Simulation summary

Compound	Space group	System	Method	Remark	Result
C dangling bond (backed by three C, a C on a Si site of the top layer) with added O near the interface of SiO2 on the polar faces of 4H-SiC (model 4)	-	1.1 Å inside 4H-SiC from interface 1, SiO2/4H-SiC on the (0001) Si face	DFT-HSE06	one site in one model; the site was built around H, so may be tight; a lower structure may be missing; the defect moves or rebonds away from this site; not checked against measurements	passivation reaction energy referenced to O2 molecules, with the Fermi level at midgap of 4H-SiC (negative = exothermic) -1.60 eV; passivation reaction energy (negative if exothermic) from H2O, releasing H2 (Fermi level at mid-gap of 4H-SiC) 1.02 eV
Ga–O bond cleavage by F⁻ in the gallium silicate cluster model Ga(OH)2(H2O)-OSi(OH)3 in aqueous solution	-	explicit solvation by 3 further H2O, 1 mol dm⁻³ etchant, mechanism in which the metal first coordinates the new ligand	r2SCAN-D4/SMD//B3LYP-D4	this method missed its lab check; the metal has fewer neighbors than in many solids, so may react far more easily than its film; the metal may hold too few waters; ωB97M-V's barriers on metals are below measured ones; forms with a further bridge, which can be much lower, were left out	common logarithm of the transition-state theory (TST) rate per bond per second in 1 molar etchant at 25 °C 6.1
osmium monosilicide	Pm-3m, #221	free-standing [100] nanowire (d = 1.15 nm), modeled as a periodic Os12Si12 cell of 24 atoms	DFT-r2SCAN	this method missed its lab check on elements' work functions; magnetic here, unlike the bulk, perhaps spuriously	work function 4.84 eV
V_O–F pair near the Al2SiO5/GaN(0001) heterointerface	-	0.8 Å into amorphous Al2SiO5 from interface 1 (Ga face, (0001), of GaN)	DFT-HSE06	one site in one model; a lower structure may be missing; not checked against measurements	passivation reaction energy relative to F2 molecules, with the Fermi level at GaN midgap (negative if exothermic) -4.47 eV; reaction energy for defect + HF → passivated defect + 1/2 H2 (negative if exothermic), Fermi level at midgap of GaN -1.56 eV
boron-doped amorphous silica (4 B per 15 Si, Si30B8O72 supercell)	-	reaction B-O + H2 → B-H + H-O of one molecule with one B-O bond, lowest-lying among such bonds considered	r2SCAN on r2SCAN+rVV10 geometries	the same calculation in r2SCAN+rVV10 missed its lab check on reaction energies; the glass is a bond-switching model	reaction energy ΔE referenced to the isolated molecule and the bare glass, negative if favorable 0.44 eV
organosilicate glass (SiCOH) with CH2 as a quarter of its bridges (modelled as Si32C16O48H32)	-	reaction Si-O + CH3OH → Si-OCH3 + H-O of one molecule with one Si-O bond, at one 1.64 Å bond picked for a low transition state, with the attacked Si bonded to 3 O and 1 C, and the leaving O to 2 Si at an angle of 131° to the bond	transition-state theory on r2SCAN+rVV10	not checked against measurements; the glass is a bond-switching model; the highest of 2 saddles; rough, as the saddle's unstable mode wasn't resolved; no tunnelling or back reaction	decadic logarithm of the kinetic prefactor in s⁻¹ with the zero-point vibrational term at 25 °C 12.1; lg k at 400 °C (rate constant k in s⁻¹, reactant molecule already beside the bond) 0.7; log10 of the rate in s⁻¹, normalized per bond, at the equilibrium gas loading for 1 bar and 400 °C -2.6; decadic logarithm of the kinetic prefactor in s⁻¹ with the zero-point vibrational term at 400 °C 11.5; lg k at 900 °C (rate constant k in s⁻¹, reactant molecule already beside the bond) 5.1; log10 of the rate in s⁻¹, normalized per bond, at the equilibrium gas loading for 1 bar and 900 °C 0.1
H2 interstitial in amorphous InGaZnO4	-	average over sites adjacent to voids	r2SCAN + transition-state theory	a learned potential made the glass; not checked against measurements	common logarithm of the H2 jump rate over the lowest barrier, per second, 100 °C, charge state 0 1.3; common logarithm of the H2 jump rate over the lowest barrier, per second, 250 °C, charge state 0 4.6; common logarithm of the H2 jump rate over the lowest barrier, per second, 400 °C, charge state 0 6.3
Ru atom dissolved interstitially in amorphous ZnSnO3	-	charge state +4, EF at midgap, averaged over the lowest-energy site of each cell	r2SCAN+rVV10 on r2SCAN geometries	not checked against measurements; a learned potential made the glass; charge or spin leaves the guest in some cells	dissolution energy relative to bulk Ru -0.86 eV; E_sol (ref. free Ru atom) -7.53 eV
zinc oxide	-	pair made of an Ag atom occupying a Zn lattice site and a Ga atom occupying a Zn lattice site (AgZn–GaZn), most favourable atomic arrangement for each defect charge	DFT-HSE06	not checked against measurements	P_min (q = 0), lowest principal value of the elastic dipole tensor Pij (P > 0 for expansion) 6.2 eV; second-largest principal component of the elastic dipole tensor for charge state 0 (positive if the defect expands the lattice) 6.3 eV; highest principal component of the elastic dipole tensor, P_max (charge state 0, positive for expansion of the host) 7.1 eV
HfZrO4	Pc	N on O's site, on the O site with 2 Hf + 2 Zr neighbours at a mean 2.19 Å, net spin 0 μB at charge +7 and 1 μB at charge +6, in a metastable form at charge +6	DFT-r2SCAN	it has rearranged away from the named sites; one charge is never the lowest (negative U); an unsure charge correction; a lower structure may be missing; from an extrapolated curve; such barriers missed their lab check, and real ones can be far lower	ΔEb for electron capture, q = +7 (classical, from potential energy curves along the configuration coordinate) 0.17 eV; ΔEb for e⁻ capture (Marcus), initial charge state +7 0.08 eV
Al2O3(0001) (α phase, bare surface)	-	reaction AlCl3(N2H4)2* + 3 H* (on O) → Al vacancy holding 3 H + AlCl3(N2H4)2(g) at a top Al atom (originally bonded to 3 O), cell area 1.37 nm²	rev-vdW-DF2//r2SCAN+rVV10	not checked against measurements; a state may be metastable	energy to desorb the etch product 3.71 eV
the gas-phase silylation Ti(N(CH3)2)4 + SiH2Cl2 → Ti(N(CH3)2)3(SiHCl2) + HN(CH3)2	-	-	ωB97X-D3(BJ)	-	length of the reacting Ti–N bond in the first reactant 1.90 Å; MBO(Ti–N) for the reacting bond in the first reactant 0.96; Hirshfeld partial charge on the Ti atom of the first reactant 0.51 e; length of the reacting H–Si bond in the second reactant 1.47 Å; Mayer bond order in reactant 2 of the H–Si bond involved in the reaction 0.94
the reaction CCHCHC* → CHCHC* + C* on Rh(100)	-	-	rev-vdW-DF2	not checked against measurements	ΔE of reaction with adsorbates at infinite separation 0.09 eV
reaction TiF4* → TiF3* + F* on Al-terminated γ-TiAl(110) precovered with 8.8 CH3 per nm²	-	A = 1.37 nm²	r2SCAN+rVV10//rev-vdW-DF2	the same calculation in rev-vdW-DF2 missed its lab check on clean surfaces' barriers; the layer has a lower arrangement that the search missed; the barrier may be too high, as the path starts above the reactants' lowest state; the surface itself rearranges; the layer rearranges into a higher form than its reference, and a lower one may exist; the search may have missed a lower arrangement of the layer; may include a further rebuilding of the surface; the layer is metastable; the slab's lower magnetic state isn't used	ΔEa,app (covered − clean), with gas-phase reference states 0.54 eV
ceria (CeO<sub>2</sub>)	-	cerium-site silver, growth conditions chosen to minimise the dopant's formation energy, chemical potentials of 0 eV (Ag) and -8.97 eV (Ce) referenced to the elements	r2SCAN with HSE06 band edges	not checked against measurements	charge-state +4 formation energy (EF at the VB maximum) 0.30 eV; charge-state +3 formation energy (EF at the VB maximum) 1.77 eV; charge-state +2 formation energy (EF at the VB maximum) 2.60 eV; charge-state +1 formation energy (EF at the VB maximum) 3.60 eV; charge-state 0 formation energy (EF at the VB maximum) 4.85 eV; charge-state -1 formation energy (EF at the VB maximum) 5.69 eV
ruthenium at the coherent interface between copper (111) and bilayer hexagonal BN	-	interfacial solute density of one atom per 0.66 nm², 1:1 surface cells in coincidence at 0°, BN side strained by 0.7% and 0.7%	r2SCAN+rVV10	the same calculation in r2SCAN missed its lab check; an idealized interface, with no sites tried inside the BN; includes a transfer of charge that parted faces wouldn't have	solute-induced change in the work of separation per solute atom in the Rice-Wang model, solute on the BN side after fracture (negative = embrittling) 4.53 eV; segregation-induced change in W_sep per unit area (solute staying on the BN fracture surface) 1.10 J/m^2
titanium monosilicide	Pnma, #62	Ga diffusing by the vacancy mechanism, Si-site substitution plus Si vacancy, b < c < a cell convention	optB86b-vdW on r2SCAN geometries	not checked against measurements; activation energies built on it missed their lab check	Em along [100] 2.78 eV; Em (3D), upper bound 2.89 eV; E_saddle,max (solute hops) − E_min (solute–vacancy pair) 2.66 eV
zircon-type hafnium silicate	-	pair made of a B atom occupying a Si lattice site and a P atom occupying a Si lattice site (BSi–PSi), charge +1, spin 1/2, about Cs symmetry, nucleus: Hf with 8 O at 2.09 to 2.36 Å, 2.36 Å from the atom with the most spin	r2SCAN on HSE06 geometries	-	Voronoi atomic spin population ρ -0.010 electrons
N2O* → N2* + O* step on the (0001) facet of Ru precovered with 1.3 DMPD per nm²	-	1.59 nm² cell, dmpd: 2,4-dimethylpentadienyl	r2SCAN+rVV10//rev-vdW-DF2	not checked against measurements	ΔE of reaction with adsorbates at infinite separation -2.75 eV
amorphous indium gallium zinc oxide with an atomic ratio of In:Ga:Zn = 10:1:1	-	In atom (bonded to 5 O; 3.52 Å from the defect) at an O vacancy holding one H (charge -1; as H on metal; the missing O was bonded to 2 In and 1 Ga; nearest metals In at 1.6 Å, In at 2.1 Å, Ga at 2.4 Å, Zn at 3.6 Å and In at 3.9 Å)	HSE06 on r2SCAN geometries	such values missed their lab check, which had only other elements; a learned potential made the glass; it may ionize in a larger cell; metals trap two of the electrons, and in HSE06 such forms are almost never as stable as charge +1	¹¹⁵In quadrupole coupling C_Q (eQV_zz/h) 307 MHz
beta-silicon nitride	-	pair made of a Ge atom occupying a Si lattice site and a Mg atom occupying a Si lattice site (GeSi–MgSi), charge -1, spin 1/2, about Cs symmetry, nucleus: Si with 4 N at 1.73 to 1.74 Å, 3.31 Å from the atom with the most spin, mean of 2 alike	DFT-HSE06	-	Voronoi atomic spin population ρ 0.000 electrons; d contribution to the site's PAW-sphere spin magnetisation 0.001 electrons
amorphous In-Ga-Zn oxide (In:Ga:Zn = 2:1:2)	-	Zn atom (bonded to 4 O; 3.27 Å from the defect) at an O vacancy holding two H (charge 0; as two H on metals; the missing O was bonded to 1 In, 1 Ga and 1 Zn; nearest metals Ga at 1.7 Å, Zn at 2.1 Å, In at 2.2 Å, Zn at 3.4 Å and Ga at 3.5 Å)	HSE06 on r2SCAN geometries	such values missed their lab check; a learned potential made the glass	C_Q (e²qQ/h) of ⁶⁷Zn -21.1 MHz
α-cristobalite SiO2(101) at a hydroxyl coverage of 4.9 nm⁻² (one OH per silanol Si)	-	reaction O-H* + [Cu(iPr-amd)]2 → O-Cu2(iPr-amd)* + HiPr-amd (first ligand exchange; iPr-amd = N,N'-diisopropylacetamidinato), simulation cell of area 1.63 nm²	r2SCAN+rVV10	not checked against measurements	binding energy of the reactant to the surface (negative if bound) -1.68 eV; reaction energy after byproduct desorption, relative to the separated reactants 0.07 eV; ΔE_rxn (separated reactants → separated products, best site found) -0.03 eV; ΔE_rxn from separated reactants to products still adsorbed on the surface -1.26 eV; desorption energy of the gas-phase product 1.32 eV
bare CaO(100)	-	reaction Ca* + 2 HCl(g) + CO(g) → Ca vacancy holding 2 H + CaCl2(CO)(g) at a top Ca atom (originally bonded to 5 O), 1.37 nm² cell	r2SCAN+rVV10	not checked against measurements	energy change of the overall reaction per etched atom -0.26 eV
gallium nitride	-	pair made of a Fe atom occupying a Ga lattice site and an O atom occupying a N lattice site (FeGa–ON), charge 0, spin 2, about Cs symmetry, nucleus: Ga with 4 N at 1.92 to 1.96 Å, 3.09 Å from the atom with the most spin, mean of 2 alike	DFT-HSE06	the isotropic part lacks core polarization	isotropic hyperfine parameter a(⁶⁹Ga) 8.09 MHz; anisotropic part (A∥ − a_iso)/2 of the ⁶⁹Ga hyperfine interaction 0.71 MHz
amorphous indium-gallium oxide (2:1 In:Ga)	-	O atom (neighbours Ga at 1.86 Å (which has 4 O), In at 2.11 Å (5 O), In at 2.11 Å (6 O); 2.78 Å from the defect) at an O vacancy (charge +2; the missing O was bonded to 3 In and 1 Ga; nearest metals In at 2.4 Å, Ga at 2.5 Å, In at 2.5 Å, In at 2.6 Å and Ga at 3.3 Å)	LAK on r2SCAN geometries	such values missed their lab check; a learned potential made the glass; includes a lasting rearrangement of the glass	¹⁷O quadrupole coupling constant (C_Q) 4.72 MHz; quadrupolar asymmetry parameter ηQ 0.67
the reaction SiH(CH3)3* → SiH(CH3)2* + CH3* on Mo(110) precovered with 10.7 F per nm²	-	1.12 nm² cell	rev-vdW-DF2	this method missed its lab check on clean surfaces' barriers; the layer has a lower arrangement that the search missed; the layer rearranges into a higher form than its reference, and a lower one may exist; only an estimate, as no saddle converged; the clean surface's value is doubtful	ΔEa,app (covered − clean), with gas-phase reference states 0.07 eV
rutile tin dioxide	P42/mnm, #136	pair made of a F atom occupying an O lattice site and an In atom occupying a Sn lattice site (FO–InSn), charge +1, spin 1/2, about Cs symmetry, nucleus: Sn with 6 O at 2.00 to 2.17 Å, 2.17 Å from the atom with the most spin	DFT-HSE06	the isotropic part lacks core polarization	principal ¹¹⁹Sn hyperfine coupling constant of smallest magnitude 102 MHz; intermediate-magnitude principal component of the tin-119 hyperfine interaction 106 MHz; largest-magnitude principal value of the ¹¹⁹Sn hyperfine tensor 118 MHz
intermediate in the aqueous cleavage of the Si-O bond of Si-OH at a bridgehead of the cage Si(OSiH2O)3SiH (a cluster model of SiO2) by water (helped by H3PO4)	-	3 further explicit waters, etchant at 1 mol/L, associative path; at this point: adduct	B3LYP-D4/C-PCM	-	Si-O bond distance (bond to the leaving group) 1.670 Å
Co	Fm-3m	Ar trapped at a vacancy, ferromagnetic, Ar next to 12 Co	RPBE	-	ħω_min of the three Ar normal modes (frozen host) 16 meV; energy quantum of the second-highest of the three localised argon vibrations with the host held fixed 16 meV; highest Ar vibrational frequency ħω in the rigid-lattice approximation 16 meV
amorphous indium-gallium oxide (1:5 In:Ga)	-	108 O atoms, no defects, quench #6	DFT-r2SCAN	such values missed their lab check; a learned potential made the glass	average absolute nuclear quadrupole coupling constant C_Q of ¹⁷O across all sites 5.23 MHz; average absolute nuclear quadrupole coupling constant (C_Q) of ¹⁷O for the 6 sites with 2-fold metal coordination 5.11 MHz; average absolute nuclear quadrupole coupling constant (C_Q) of ¹⁷O for the 94 sites with 3-fold metal coordination 5.40 MHz; average absolute nuclear quadrupole coupling constant (C_Q) of ¹⁷O for the 8 sites with 4-fold metal coordination 3.38 MHz
As2Se3 glass	-	reaction As-As + H2 → As-H + H-As of one molecule with one As-As bond, at one 2.54 Å bond picked for a low product, with the attacked As bonded to 2 Se and 1 As, and the leaving As to 2 Se and 1 As at angles of 84° and 114° to the bond	r2SCAN on r2SCAN+rVV10 geometries	not checked against measurements; a learned potential made the glass	energy of the pre-reaction complex relative to the gas-phase molecule and the bare glass 0.16 eV